DFT results

crystal & space group & functional & remark & E$_f$ [eV per atom] \\
\hline
Ga$_2$Al$_2$PN$_3$ & P3m1, #156 & r2SCAN & - & -0.7 \\
ZnSc2Au & Fm-3m & PBEsol & - & -0.6 \\
Re₄S₅Se₃ & No. 8 & r2SCAN+D3(BJ)-ATM & - & -0.4 \\
VWCu$_2$ & Cmmm, #65 & r2SCAN & - & 0.3 \\
CuAg$_2$SnTe$_4$ & I-42m, #121 & LDA & doubtful: it includes the strain energy of another functional's geometry & 0.0 \\
Al$_5$N$_4$P & Imm2, #44 & r2SCAN+SOC & - & -1.3 \\
BaIn$_2$TeSe$_3$ & C2, #5 & PBEsol & - & -0.9 \\
Y$_4$TiAl$_5$ & P4/mmm, #123 & PET-OMat-S (machine-learned potential) & - & -0.4 \\
Sr2AgO2Br & R-3m & r2SCAN & - & -2.2 \\
Mg$_3$Rh$_2$Ir & Cmmm, #65 & LDA & - & -0.4 \\
HfZr$_2$Pt$_3$Ga$_3$ & Amm2, #38 & HSE06 & - & -1.1 \\
Ta3Ga & Pm-3n & LDA & - & -0.1 \\
HfRu$_2$Ga & P4/mmm, #123 & PBEsol & - & -0.6 \\
Ca$_2$ZnY & P4mm, #99 & PBEsol & - & -0.1 \\
Ge$_3$Pb$_5$ & R3m, #160 & r2SCAN & - & 0.3 \\
InVO$_4$ & I4$_1$/a, #88 & r2SCAN+D3(BJ)-ATM & - & -2.3 \\